CsHgBrI2 [P21/m], (001) surface, 8.2 Å film by r2SCAN => surface energy per unit area 0.06 J/m²
(110) PtRh$_2$ surface [I4/mmm], 9.5 Å thin film by r2SCAN+SOC => surface energy per unit area 2.46 J/m²
(11-20) CScTeY surface [P6$_3$mc], 3.7 Å thin film by r2SCAN => surface energy per unit area 0.69 J/m²
(010) CaIrMg$_2$ surface [Cmcm], 10.2 Å thin film by HSE06 (remark: doubtful: it includes the strain energy of another functional's geometry) => surface energy per unit area 0.65 J/m²
(110) HfIrMoZr surface [F-43m], 11.5 Å thin film by LDA (remark: doubtful: it includes the strain energy of another functional's geometry) => surface energy per unit area 2.60 J/m²
LiCl [F-43m], (110) surface, 3.8 Å film by LDA => surface energy per unit area 0.31 J/m²
(110) MoNi$_2$Ru$_2$ surface [I4mm], 7.4 Å thin film by SevenNet-0 (machine-learned potential) => surface energy per unit area 2.47 J/m²
V2MoFe [Fm-3m], (110) surface, 4.1 Å film by LDA (remark: doubtful: it includes the strain energy of another functional's geometry) => surface energy per unit area 3.14 J/m²
ScPdSi [Pnma], (001) surface, 3.7 Å film by r2SCAN+SOC => surface energy per unit area 1.70 J/m²
(100) HgMg$_2$Te$_5$Zn$_2$ surface [Imm2], 4.4 Å thin film by r2SCAN => surface energy per unit area 0.25 J/m²
CoPt [R3m], (11-20) surface, 6.7 Å film by r2SCAN => surface energy per unit area 2.03 J/m²
(100) CuIn$_5$ surface [I4/mcm], 7.0 Å thin film by PBEsol => surface energy per unit area 0.58 J/m²
(010) K$_2$Li$_2$S$_4$Th surface [C2/m], 6.2 Å thin film by r2SCAN+SOC (remark: doubtful: it includes the strain energy of another functional's geometry) => surface energy per unit area 0.76 J/m²
(110) ordered AlP$_{0.5}$Sb$_{0.5}$ surface [Pmc2$_1$], 10.6 Å thin film by LAK (remark: doubtful: it includes the strain energy of another functional's geometry) => surface energy per unit area 0.66 J/m²
ScIn2N3 [Immm], (010) surface, 4.6 Å film by LDA (remark: doubtful: it includes the strain energy of another functional's geometry) => surface energy per unit area 1.09 J/m²
TaRuRhGa [I-4m2], (100) surface, 10.3 Å film by HISS (remark: doubtful: it includes the strain energy of another functional's geometry) => surface energy per unit area 2.91 J/m²
CaIn2Ir4Sn4 [I-42m], (001) surface, 9.6 Å film by HSE06 (remark: doubtful: it includes the strain energy of another functional's geometry) => surface energy per unit area 1.65 J/m²
(100) O$_8$Ti$_2$VW surface [Cmmm], 9.8 Å thin film by MACE-MPA-0 (machine-learned potential) (remark: not the ground state) => surface energy per unit area 0.70 J/m²
SrCa2Au3 [P4/mmm], (110) surface, 7.7 Å film by PBEsol => surface energy per unit area 0.69 J/m²
(100) CLa$_6$N$_2$ surface [P-1], 10.7 Å thin film by LDA (remark: doubtful: it includes the strain energy of another functional's geometry) => surface energy per unit area 0.93 J/m²
Au3In2Sb [Cmcm], (010) surface, 3.7 Å film by r2SCAN => surface energy per unit area 0.55 J/m²
(11-20) Cd$_2$S$_3$SeZn$_2$ surface [R3m], 10.0 Å thin film by LDA (remark: doubtful: it includes the strain energy of another functional's geometry) => surface energy per unit area 0.59 J/m²
Ag2SiTe3 [Cmc21], (010) surface, 11.4 Å film by PBEsol => surface energy per unit area 0.22 J/m²
RbGeF2Cl [P21/m], (010) surface, 15.0 Å film by r2SCAN-L (remark: doubtful: it includes the strain energy of another functional's geometry) => surface energy per unit area 0.16 J/m²